Simulation summary

SnSe2 (tin diselenide) (space group I-42d), on the lattice of GeSe2 by DFT-PBE → mean distance to the nearest neighbour 2.551 Å, mean distance from the Sn site to its 4 nearest neighbours 2.551 Å
ZnSeO4 (zinc selenate) (space group P2/c) by CHGNet 0.3.0 (machine-learned potential) → volume 10.6 Å³/atom
TiO2 (titanium dioxide) (space group P42/nmc) by GW (G0W0@PBE) → calculated band gap 3.89 eV [lab value: TiO2 (phase not stated): band gap = 3.03 eV (0 K, direct)]
NbSSe, sheet, +0.5% biaxial strain in its plane by DFT-PBEsol (remark: doubtful) → work function 5.69 eV